Calculated properties

| compound | space group | theory | remark | ΔHf [eV per atom] |
|---|---|---|---|---|
| Al2Ti6O | #164 | SCAN+rVV10 | doubtful: it includes the strain energy of another functional's geometry | -0.94 |